DFT results

- Cu3AsSe3S (R3m), P = 1 GPa: hybrid DFT (HSE06) computed bandgap energy 0.00 eV